AgGaGeO4 in I-4 by r²SCAN → bulk modulus 76 GPa
Na2TlMnF8 in No. 12 by r2SCAN+U → sizes of spin moments (with spin-orbit coupling, Mn) 3.26 μB, net spin moment (with spin-orbit coupling) 4.00 μB per formula unit
CaLaSb4 in No. 65 by r2SCAN+rVV10 → energy of formation -0.78 eV/atom
HfCrGe in No. 62 by r²SCAN → states at Fermi level with spin-orbit coupling 0.56 per eV per atom
La5In3Br in No. 193 by r²SCAN → mean Bader charge (La) 1.20 e, mean Bader charge (In) -1.70 e, mean Bader charge (Br) -0.90 e
C3H5N9O3 in P21 by r2SCAN+rVV10 → mean electron mass 9.10 m_e
Th4Cm3O14 in No. 12 by r²SCAN → largest spin moment within a sphere 5.87 μB
Li2CdP4O12 in Pnma by r²SCAN → mean Bader charge (Li) 0.92 e, mean Bader charge (Cd) 1.49 e, mean Bader charge (P) 3.88 e, mean Bader charge (O) -1.57 e
CsK2OI in No. 123 by r2SCAN+rVV10 → energy of formation -1.41 eV/atom
Rh4AgGa5 in No. 123 by r²SCAN → nearest neighbours (Rh–Ga) 2.60 Å, nearest neighbours (Ag–Ga) 2.83 Å
FeTi4S8 in No. 12 by r²SCAN → mean Bader basin volume (Fe) 10.5 Å³, mean Bader basin volume (Ti) 8.9 Å³, mean Bader basin volume (S) 23.5 Å³
Sr2Mg4Au3In in No. 115 by r²SCAN → nearest neighbours (Mg–Au) 2.68 Å, nearest neighbours (Mg–In) 2.80 Å, nearest neighbours (Sr–Mg) 3.50 Å
TlVAsO6 in C2 by HSE → computed least direct gap 2.10 eV
TlEu2Se3 in No. 71 by r2SCAN+rVV10 → nearest neighbours (Eu–Se) 2.97 Å, nearest neighbours (Tl–Se) 3.01 Å
La3Ga2Si2 in No. 12 by r²SCAN → reflectance (450 nm) 49 %, reflectance (550 nm) 49 %, reflectance (633 nm) 50 %, reflectance (650 nm) 51 %
C19H25NO8 in No. 1 by r2SCAN+rVV10 → electron density of states mass 4.9 m_e, effective density of conduction states at 300 K 2.7e+20 per cm³, distance to the next conduction band 0.71 eV, hole density of states mass 17 m_e, effective density of valence states at 300 K 1.7e+21 per cm³, distance to the next valence band 0.43 eV